Computed values

| crystal | space group | case | functional | remark | defect formation energy [eV] |
|---|---|---|---|---|---|
| ordered In0.25Ga0.75As0.25Sb0.75 | R3m, no. 160 | neutral hydrogen interstitial (H_i), 32-site supercell, all Δμ = 0 relative to the elemental phases | DFT (PBEsol) | - | 1.0 |
| Ta2NbW5 | Pmm2 | neutral W-on-Ta antisite (12-fold site), 32-atom cell, from the pure elements | SOGGA | doubtful: it includes the strain energy of another functional's geometry | -0.1 |
| HgZnSSe | Pm | neutral S-on-Se antisite (next to 3 Hg and 1 Zn), 32-atom cell, from the pure elements | N12 | doubtful: it includes the strain energy of another functional's geometry | 0.0 |
| MgCr2Te4 | Fd-3m, no. 227 | neutral copper interstitial (Cu_i), 28-site supercell, all Δμ = 0 relative to the elemental phases | r2SCAN meta-GGA | - | 0.8 |
| Ca2FeIr4Ge3 | P-4m2, no. 115 | neutral interstitial calcium (Ca_i), 30-site supercell, all Δμ = 0 relative to the elemental phases | DFT (PBEsol) | not the ground state | 2.5 |
| CsZnAs | P-6m2, no. 187 | neutral zinc vacancy defect (Vac_Zn), 36-site supercell, all Δμ = 0 relative to the elemental phases | r2SCAN meta-GGA | - | 2.2 |
| Mg2VRh5B2 | P4/mbm | neutral Rh vacancy (14-fold site), 40-atom cell, from the pure elements | MS1 | doubtful: it includes the strain energy of another functional's geometry | 3.0 |
| ordered In0.2Al0.8P0.8Sb0.2 | R3m, no. 160 | neutral antimony vacancy defect (Vac_Sb), 40-site supercell, all Δμ = 0 relative to the elemental phases | r2SCAN meta-GGA | - | 2.7 |
| Ni8Ge | I4/mmm, no. 139 | neutral hydrogen interstitial (H_i), Ge-rich limit, 27-atom supercell | DFT (PBEsol) | - | -0.2 |
| Ca2HgBr6 | C2/m, no. 12 | neutral calcium vacancy defect (Vac_Ca), 27-site supercell, all Δμ = 0 relative to the elemental phases | r2SCAN+D3(BJ) | - | 8.7 |
| WTiMo2S8 | Imm2 | neutral Ti-on-Mo antisite, 24-atom cell, from the pure elements | HSE06+D3(BJ) | doubtful: it includes the strain energy of another functional's geometry | -0.3 |
| InAl2As3 | P1, no. 1 | neutral arsenic vacancy defect (Vac_As) (site 4 of 6), 24-site supercell, all Δμ = 0 relative to the elemental phases | DFT-LDA | doubtful: it includes the strain energy of another functional's geometry | 2.7 |
| V4W5 | I4/mmm, no. 139 | neutral tungsten on the vanadium site (W_V), W-rich limit, 27-atom supercell | r2SCAN meta-GGA | - | -0.3 |
| SrZnSb2 | P4/nmm | neutral Sb vacancy (8-fold site), 32-atom cell, from the pure elements | rev-vdW-DF2 | doubtful: it includes the strain energy of another functional's geometry | 1.1 |
| RbGeVCl6 | P312, no. 149 | neutral interstitial germanium (Ge_i), 27-site supercell, all Δμ = 0 relative to the elemental phases | r2SCAN meta-GGA | - | 0.9 |
| GaPOS3 | P1, no. 1 | neutral gallium vacancy defect (Vac_Ga), 36-site supercell, all Δμ = 0 relative to the elemental phases | r2SCAN+rVV10 | doubtful: it includes the strain energy of another functional's geometry | 4.8 |
| Ca3InO | Pm-3m, no. 221 | neutral oxygen vacancy defect (Vac_O), 35-site supercell, all Δμ = 0 relative to the elemental phases | r2SCAN+D4 | - | 6.8 |
| Sc8C3NS3 | R-3m, no. 166 | neutral interstitial sulfur (S_i), 30-site supercell, all Δμ = 0 relative to the elemental phases | DFT-LDA | doubtful: it includes the strain energy of another functional's geometry | -4.6 |
| ordered Ga0.2Al0.8P0.4As0.6 | I-4m2, no. 119 | neutral gallium on the aluminum site (Ga_Al) (next to 2 As and 2 P), 50-site supercell, all Δμ = 0 relative to the elemental phases | DFT-LDA | doubtful: it includes the strain energy of another functional's geometry | 0.4 |
| Ba3SnN | P63/mmc, no. 194 | neutral tin vacancy defect (Vac_Sn), 30-site supercell, all Δμ = 0 relative to the elemental phases | HSE06 hybrid DFT | doubtful: it includes the strain energy of another functional's geometry | 0.3 |
| Sc3ZrGa12 | P4/mmm | neutral Ga vacancy (site 3 of 5), 32-atom cell, from the pure elements | DFT (PBEsol) | - | 0.9 |
| NbRhSi | Pnma, no. 62 | neutral rhodium vacancy defect (Vac_Rh), 24-site supercell, all Δμ = 0 relative to the elemental phases | r2SCAN+SOC | doubtful: it includes the strain energy of another functional's geometry | 3.1 |
| Ti2RuPt5 | Pbam, no. 55 | neutral titanium on the platinum site (Ti_Pt) (site 3 of 3), 32-site supercell, all Δμ = 0 relative to the elemental phases | PET-OMat-S (machine-learned potential) | - | -0.2 |
| HfPtTe4 | P-3m1, no. 164 | neutral tellurium vacancy defect (Vac_Te) (next to 3 Hf), 24-site supercell, all Δμ = 0 relative to the elemental phases | rev-vdW-DF2 | doubtful: it includes the strain energy of another functional's geometry | 3.5 |
| Ca2NbPt3Ge4 | P-4m2 | neutral Ge vacancy (site 1 of 3), 30-atom cell, from the pure elements | DFT (PBEsol) | - | 1.2 |
| Sn2Ge7C3 | Cm, no. 8 | neutral germanium vacancy defect (Vac_Ge) (site 1 of 7), 48-site supercell, all Δμ = 0 relative to the elemental phases | r2SCAN meta-GGA | - | 2.0 |
| In3Ga4As7 | R3 | neutral As vacancy (site 1 of 3), 28-atom cell, from the pure elements | r2SCAN meta-GGA | - | 3.1 |
| Ga2Al4As3Sb3 | P3m1, no. 156 | neutral arsenic vacancy defect (Vac_As) (next to 4 Al), 48-site supercell, all Δμ = 0 relative to the elemental phases | vdW-DF3-opt1 | - | 3.5 |
| In4GaNAs4 | I-4, no. 82 | neutral indium vacancy defect (Vac_In), 30-site supercell, all Δμ = 0 relative to the elemental phases | DFT (PBEsol) | - | 3.6 |
| PtS2O8 | C2/m, no. 12 | neutral copper interstitial (Cu_i), 33-site supercell, all Δμ = 0 relative to the elemental phases | HSE06+D3(BJ) | doubtful: it includes the strain energy of another functional's geometry | -0.7 |
| ordered Cd0.8Zn0.2S0.2Se0.8 | R3m, no. 160 | neutral interstitial sulfur (S_i), 30-site supercell, all Δμ = 0 relative to the elemental phases | HSE06 hybrid DFT | doubtful: it includes the strain energy of another functional's geometry | 1.7 |
| ordered YPt2In0.5Ga1.5 | P-4m2, no. 115 | neutral indium on the platinum site (In_Pt) (site 2 of 3), 30-site supercell, all Δμ = 0 relative to the elemental phases | MS-PBEl | doubtful: it includes the strain energy of another functional's geometry | 1.8 |